Calculated properties

With HSE06 on r²SCAN geometries, we obtain for an In atom (bonded to 6 O; 2.61 Å from the defect) at interstitial H (charge +1; as a hydroxyl; nearest metals Zn at 2.5 Å, Ga at 2.6 Å, In at 2.6 Å, Zn at 2.9 Å and In at 3.1 Å) in amorphous InGaZnO4 (cooled at 270 K/ps) (remark: such values missed their lab check, which had only other elements; a learned potential made the glass) a C_Q(¹¹⁵In) of -160 MHz.